At the SevenNet-l3i5+D3(BJ) (machine-learned potential) level, IrCo3Ti4As4 [P-43m, No. 215] shows a G_Hill of 42.51 GPa, an E_VRH of 116.2 GPa, a maximum phonon frequency at Γ (simulation cell) of 316.2 1/cm, a mixing enthalpy with respect to F-43m TiIrAs and F-43m TiCoAs of 2.674 meV/atom, a νH of 0.367 and a longitudinal sound speed in the polycrystalline material of 5.091 km s⁻¹.